Calculated properties

| Formula | Space group | Functional | Remark | Net moment [μB/atom] |
|---|---|---|---|---|
| Mn4Cu5F18 | P21/c | DFT-r2SCAN | the magnetic order is undecided | 0.56 |
| high-pressure hexagonal lithium carbonate | - | r²SCAN0 | - | 0.00 |